DFT results

We ran r2SCAN+rVV10 on the etch step (*NH)SiF2(CH3) + HCl(g) → *NH2 + SiClF2(CH3)(g) (HCl breaking the last Si-N back bond) on α-cristobalite SiO2(101) with 4.9 single silanols per nm² (1.63 nm² cell) (remark: not checked against measurements) and found that its reactant adsorption energy (negative if bound) is -0.32 eV, its E_rxn (non-interacting products minus non-interacting reactants) is 0.03 eV, its net energy change from separated reactants to separated products at the best site located is -0.08 eV, its ΔE_rxn from isolated reactants to adsorbed products (before desorption) is -0.46 eV and its desorption energy of the gas-phase product is 0.49 eV.
We ran DD-PBE0 on HSE06 geometries on the Zr-F pair (Zr_Hf–F_O) in baddeleyite-type HfO₂ (charge 0, spin 1/2, on the O site with 3 Hf at a mean 2.08 Å, about C1 symmetry, nucleus: Hf with 7 O at 2.05 to 2.28 Å, 3.57 Å from the atom with the most spin) and found that its local spin population from Voronoi analysis is 0.011 electrons.